crystal  space group  method  calculated electronic band gap [eV]
Ta8Co3Si  P422  HSE  0.00